Simulation summary

Within DFT-HSE06, P substituting for S in pyrite FeS2 [Pa-3] (12.5% P) is found to have a theoretical widest gap near the Fermi level of 0.484 eV, a theoretical gap between filled and empty levels of 0.000 eV, a net spin moment of the cell of 1 μB and a largest spin moment on one atom of 0.387 μB.

Within DFT-PBE, Bi<sub>Si</sub> in cubic CoNi<sub>3</sub>Si<sub>8</sub> (cobalt nickel silicide) [Pm-3m] (1 in every 16 substituted) is found to have a density of states within about 0.4 eV of the Fermi level of 0.285 states/eV per atom.

Within DFT (LDA), an ultrathin sheet of monoclinic Hf<sub>4</sub>ZrSe<sub>10</sub> (hafnium zirconium selenide) [C2/m] (1 ML) is found to have an electron affinity of 5.29 eV.

Within DFT-PBEsol, tetragonal perovskite SrTaNO<sub>2</sub> is found to have an energy of formation of -2.49 eV/atom.

monoclinic Hg<sub>3</sub>ZnSeSTe<sub>2</sub> [Cm] was studied in DFT (LDA), where its energy of formation equals -0.24 eV/atom.

The (11-20) surface of rhombohedral In<sub>2</sub>Au<sub>3</sub>Sb<sub>5</sub> (indium gold antimonide) [R3m] (t<sub>film</sub> = 6.7 Å) was studied in DFT-r2SCAN, where its work function equals 4.58 eV.

Sb substituting for Ta in TaWS4 [P-6m2] (1 in 4) was studied in PBE+D3(BJ), where its substitution energy equals 4.75 eV.

A (110) thin film of Sn (about 10 Å thick, with germanium in place of the outermost tin) was studied in DFT-PBEsol (remark: doubtful), where its density of states within about 0.2 eV of the Fermi level equals 0.654 states/eV per atom.

Within DFT-PBE, the (101) surface of tetragonal KFe<sub>2</sub>As<sub>2</sub> (potassium iron arsenide) [I4/mmm] (t<sub>film</sub> = 3.6 Å) (remark: doubtful: it includes the strain energy of another functional's geometry) is found to have a surface energy of 0.81 J/m2.

Within HSE06@PBE, the (001) surface of CdSb-type ZnSb (t<sub>film</sub> = 12.3 Å) is found to have a theoretical smallest direct gap of 1.038 eV.

Within DFT-PBEsol, neutral V<sub>C</sub> in rhombohedral TaNbC<sub>2</sub> (tantalum niobium carbide) [R-3m] (supercell of 28 atoms) is found to have a density of states within about 0.4 eV of the Fermi level of 0.357 states/eV per atom.

A freestanding sheet of Hf2SeSTe2 was studied in DFT-PBE (remark: doubtful), where its work function equals 4.66 eV.

Within DFT (LDA), an ultrathin sheet of Bi<sub>2</sub>Sb<sub>2</sub>SeTe<sub>5</sub> is found to have an electron affinity of 4.65 eV.

A neutral Sb interstitial in GeSb2Se2Te2 [R3m] (28-atom cell, from the pure elements) was studied in r²SCAN+rVV10, where its defect formation energy equals 2.18 eV.

An ultrathin sheet of TiZrNTe<sub>2</sub> was studied in DFT-PBEsol, where its lattice constant a equals 3.361 Å and its height between the outermost atoms equals 6.365 Å.

trigonal InGaAlN<sub>3</sub> (indium gallium aluminum nitride) [P3m1] was studied in TPSS, where its theoretical widest gap near the Fermi level equals 0.632 eV and its theoretical gap between filled and empty levels equals 0.632 eV.